Calculated properties

crystal & case & method & result \\
\hline
H-terminated Si(001)-(2×1) & reaction SiHCl(g) + H* → SiH2Cl* (insertion in a surface bond) at a surface Ge atom next to Si, 2.36 nm² cell & r²SCAN+rVV10 & d(Si–Ge) at the TS (bond formed) 2.47 angstrom; d(Si–H) at the TS (bond formed) 1.66 angstrom; d(Ge–H) at the TS (bond cleaved) 1.86 angstrom; lower bound on the imaginary frequency of the transition state 359 cm^-1 \\
Ge(110) with H termination away from the reaction site & reaction Si3H8(g) → Si2H5* + SiH3* (dissociative adsorption) at two bonded surface atoms (bare Ge and bare Ge), 1.36 nm² cell & r²SCAN+rVV10 & distance between Si and Ge at the transition state, the shorter of two bonds the reaction forms 2.57 angstrom; distance between Si and Ge at the transition state, the longer of two bonds the reaction forms 2.61 angstrom; d(Si–Si) at the TS (bond cleaved) 2.58 angstrom; lower bound on the imaginary frequency of the transition state 189 cm^-1 \\